First-principles data

V_O with 2 added Cl near the a-SiO2/a-InGaZnO4 interface, depth in a-InGaZnO4 = 1.3 Å, relative to interface 1 by DFT (r2SCAN) (remark: one site in one model; a lower structure may be missing; includes a wider rearrangement of the stack; not checked against measurements) => −ΔE for the capture of 2 free Cl atoms, with q = +2 before and after capture 2.45 eV, energy required to remove 2 Cl as free atoms, with EF at the VBM of amorphous InGaZnO4 2.45 eV